First-principles data

At the r2SCAN level, anatase-type zirconia (101) [I4₁/amd] shows a VBM depth below vacuum of 7.5 eV.

At the r²SCAN+rVV10 level, orthorhombic Ba₂Ge₂Se₅ [Pnma] shows an E_form of -1.3 eV atom⁻¹.

According to r2SCAN, cubic Sc₆Mg₂C (331) [Fm3̄m] has a surface energy of 1.3 J/m2.

At the r²SCAN+rVV10 level, triclinic KSb₂Se₄ [P1̄] shows an E_form of -0.6 eV atom⁻¹.

In the lab, CdO (Fm-3m) shows a smallest direct gap of 2.3 eV (rock salt) and a density of 8.15 g/cm³ (293 K, crystalline). At the HSE06 level, CdO [Fm-3m] shows a theoretical minimum vertical gap between the valence and conduction bands of 2.27 eV, a ρ_calc of 8.18 g/cc and a decomposition energy (negative if stable) of -302 meV atom⁻¹.

According to r²SCAN+rVV10, orthorhombic Lu(SH)S (010) [Cmc2₁] has a VBM depth below vacuum of 6.5 eV.

At the r²SCAN+rVV10 level, tetragonal La₃CrN₅ [I4/mcm] shows a magnetization M of 0.0 μB per atom.

At the r2SCAN level, monoclinic Sr₂Ag₂In [C2/c] shows a V/N of 28 A^3/atom.

At the r2SCAN level, the (211) surface of Ni8Zn [I4/mmm] shows a surface energy of 2.3 J/m2.

According to r²SCAN+D4, the (0001) surface of HfTa2Te6 [P-31m] has a surface energy of 0.1 J/m2.

At the HSE06 level, tetragonal Cd₂SiS₄ [I4̄2m] shows a theoretical bandgap of 3.2 eV.

According to r2SCAN, MnNi3Ga [Amm2] has a maximum local magnetic moment of 3.58 μB, a saturation magnetic polarisation Js of 0.94 T, an abs(P(EF)) of 2 % and an energy change from FM to the most stable non-FM ordering of 4 meV per magnetic atom.

According to r2SCAN, hexagonal Ba₂NiSi₃ (101̄0) [P6̄2m] (non-spin-polarized) has a surface energy of 0.7 J/m2.

At the r²SCAN+rVV10, averaged at 300 K level, pyroxene-type BiGaO₃ shows a ⟨mh*⟩ of 1.61 mₑ.

At the r²SCAN+rVV10 level, the (011) surface of TlAlI4 [P21/c] (remark: about 0.3 eV less on a face of like energy) shows an electron affinity (semilocal DFT) of 2.89 eV and a semilocal ionization energy of 6.67 eV.

According to r2SCAN, monoclinic TlYP₂Se₆ [P2₁] has a high-frequency dielectric constant ε∞ (r2SCAN) of 7.05.

At the r2SCAN level, tetragonal Nb₄Au [I4/m] shows an E_form of -0.1 eV atom⁻¹.

According to r²SCAN+rVV10, monoclinic Cu₂B₂SeS₃ [C2] has a theoretical bandgap of 1.8 eV.

At the r2SCAN level, monoclinic MnPtO₄ [P2₁/c] shows an E_form of -1.3 eV atom⁻¹.

Measurements on GeO2 (P3121) find a band gap of 6.6 eV (hexagonal, quartz type). At the r2SCAN level, quartz-type germanium dioxide shows a theoretical minimum vertical gap between the valence and conduction bands of 4.28 eV.

According to r²SCAN+rVV10, Ca3InSn3 [Imm2] has a shear modulus of 21 GPa and an elastic modulus of 54 GPa.

According to r2SCAN, SrGaAsO [P63mc] has a CB to CB+1 separation ΔE at the CBM k-point of 0.09 eV, a smallest energy separation to the next band among states near the valence band maximum of 0.00 eV, an effective hole mass mh* along the direction of smallest mass of 0.39 mₑ, a mh* along the heaviest direction of 3.28 mₑ, a magnitude of the exchange splitting of the valence band edge of 0.00 eV and a separation ΔE between the top valence band and the next lower band at the hole band edge of 0.00 eV.

At the r2SCAN level, hexagonal Ta₃GaC₂ [P6₃/mmc] shows a magnetization M of 0.0 μB per atom.

According to r2SCAN, cubic Pr₁₂Ni₆Ge [Im3̄] has an E_form of -0.2 eV atom⁻¹.